First-principles data

Task: estimate the r²SCAN result for Hg4SrBi2 (R-3m).
Answer: DOS near EF (about ±0.4 eV) 0.327 states/eV per atom

Task: estimate the PBEsol+SOC result for VRh (P4/mmm).
Answer: DOS near EF (about ±0.4 eV) 1.090 states/eV per atom

Task: estimate the optB88-vdW result for Hf4CuZnGa2 (R-3m).
Answer: DOS near EF (about ±0.4 eV) 0.641 states/eV per atom

Q: What does r²SCAN give for Ta2Nb2C3 (R3m) (4/4 superlattice)?
A: The DOS near EF (about ±0.4 eV) is 0.276 states/eV per atom.

Q: What does GGA-PBEsol give for Zr2PdAuGa2 (P-6m2) (1/1 superlattice)?
A: The DOS near EF (about ±0.4 eV) is 0.617 states/eV per atom, the modulus of rigidity (Hill average) is 62.12 GPa, the E_Hill is 162.7 GPa, the highest Γ-point phonon frequency of the simulation cell is 247.9 cm-1, the Poisson's ratio from the Hill-averaged bulk and shear moduli is 0.309 and the longitudinal sound velocity vl (polycrystalline) is 4.725 km s⁻¹.

Q: What does GGA-PBEsol give for Hf4Ni (I4/mmm)?
A: The DOS near EF (about ±0.4 eV) is 1.022 states/eV per atom.

Q: What does SG4 give for Mo4Ir2PtAg (Pmm2)?
A: The DOS near EF (about ±0.4 eV) is 0.593 states/eV per atom.

Q: What does PBEsol+U give for YTiGe (P4/nmm)?
A: The DOS near EF (about ±0.4 eV) is 1.065 states/eV per atom.

Q: What does SCAN give for B11 TiAg (P4/nmm) (remark: doubtful: the average over energy may be far from the value at the Fermi level itself, and can even change the other way)?
A: The DOS near EF (about ±0.4 eV) is 0.532 states/eV per atom.

Task: estimate the vdW-DF-C09 result for YGaGe (P2/c) (2/2 superlattice).
Answer: DOS near EF (about ±0.4 eV) 0.386 states/eV per atom

Q: What does r²SCAN give for In2Au4BiSb (Amm2) (1/1 superlattice)?
A: The DOS near EF (about ±0.4 eV) is 0.369 states/eV per atom.

Q: What does r²SCAN give for YRhIn2 (Cmcm)?
A: The DOS near EF (about ±0.4 eV) is 0.520 states/eV per atom.

Q: What does r²SCAN give for Fe3Ru (P63/mmc)?
A: The DOS near EF (about ±0.4 eV) is 1.119 states/eV per atom.

Q: What does WC give for Mg2RuCu (P4/mmm)?
A: The DOS near EF (about ±0.4 eV) is 0.491 states/eV per atom.

Task: estimate the mBEEF result for Cr3Si-type Mo3Si.
Answer: DOS near EF (about ±0.4 eV) 0.460 states/eV per atom

Q: What does MGGAC give for Zr8Rh2FeNi (P422) (1/1 superlattice)?
A: The DOS near EF (about ±0.4 eV) is 1.137 states/eV per atom.

Q: What does TASK give for NbMoSe4 (R3m) (1/1 superlattice)?
A: The DOS near EF (about ±0.4 eV) is 0.373 states/eV per atom.

Q: What does rev-vdW-DF2 give for NiPdB (P4/nbm) (2/2 superlattice)?
A: The DOS near EF (about ±0.4 eV) is 0.561 states/eV per atom.

Task: estimate the LDA result for Zr4C (Pm-3m).
Answer: DOS near EF (about ±0.4 eV) 1.076 states/eV per atom

Q: What does HSE give for LaCuHg2 (Cmcm)?
A: The DOS near EF (about ±0.4 eV) is 0.539 states/eV per atom.

Task: estimate the r2SCAN+SOC result for Hf2Ti2In2AlGa (Pmm2) (2/2 superlattice).
Answer: DOS near EF (about ±0.4 eV) 0.677 states/eV per atom

Q: What does WC give for La2Au8InAg (P-4m2) (1 + 1 superlattice)?
A: The DOS near EF (about ±0.4 eV) is 0.441 states/eV per atom.

Task: estimate the HSE result for Nb3Zn (Pm-3n).
Answer: DOS near EF (about ±0.4 eV) 0.873 states/eV per atom

Task: estimate the rVV10 result for C49 TiSi2 (Cmcm).
Answer: DOS near EF (about ±0.4 eV) 0.293 states/eV per atom

Task: estimate the GGA-PBEsol result for ZrCuSiP (P4/nmm).
Answer: DOS near EF (about ±0.4 eV) 0.193 states/eV per atom

Q: What does GGA-PBEsol give for HfV3 (P4/nmm)?
A: The DOS near EF (about ±0.4 eV) is 1.512 states/eV per atom.

Task: estimate the GGA-PBEsol result for B2 MgLi.
Answer: DOS near EF (about ±0.4 eV) 0.411 states/eV per atom

Q: What does GGA-PBEsol give for LaPtCu2 (R3m)?
A: The DOS near EF (about ±0.4 eV) is 0.455 states/eV per atom.

Task: estimate the GGA-PBEsol result for Mn2CoNiSi2 (P21/c) (2/2 superlattice).
Answer: DOS near EF (about ±0.4 eV) 0.664 states/eV per atom, spin polarisation in the vicinity of the Fermi level -18.16 % and largest atomic spin magnetic moment 2.671 Bohr magnetons

Q: What does GGA-PBEsol give for LiPdCu6 (P4/nmm) (2 + 2 superlattice)?
A: The DOS near EF (about ±0.4 eV) is 0.324 states/eV per atom, the modulus of rigidity (Hill average) is 51.95 GPa, the E_Hill is 138.4 GPa, the Poisson's ratio from the Hill-averaged bulk and shear moduli is 0.332, the longitudinal sound velocity vl (polycrystalline) is 4.883 km s⁻¹ and the polycrystalline transverse sound velocity is 2.446 km s⁻¹.

Task: estimate the GGA-PBEsol result for Zr4In2AlGa (Cmmm) (1/1 superlattice).
Answer: DOS near EF (about ±0.4 eV) 0.690 states/eV per atom

Task: estimate the MS1 result for Ag2SnAsSe2S2 (P1) (2 + 2 superlattice) (remark: doubtful: the cells may differ in a second way, such as a distortion that only some of them made, so their differences needn't come from the stated change).
Answer: DOS near EF (about ±0.4 eV) 0.335 states/eV per atom